Simulation summary

HISS predicts that a lattice vacancy neighboring substitutional Bi (VGe–BiGe) in α-Ge (N↑ − N↓ equivalent to 2 μB at q = -1 and 1 μB at q = -2) (remark: the spin is unsure) has a mass-weighted displacement ΔQ between the charge states (-1/-2) of 2.40 amu^½ Å and a largest displacement of an atom between the charge states (-1/-2) of 0.12 Å.
DFT (r2SCAN) predicts that the O recoil in HfO2 (monoclinic baddeleyite structure, axes a < b < c, β = 99°, bonded to 4 Hf, 192-atom cell at 0 K, kicked along [0.99 -1 -0.94], 71° from pointing at a bonded neighbour, on a line that passes 0.1 Å from the O atom 3.6 Å ahead, one trajectory after a recoil of 14.3 eV) (remark: not checked against measurements; may be off, as a trajectory didn't conserve energy well) has a potential energy over the perfect crystal's (at the trajectory's highest frame) of 11.63 eV.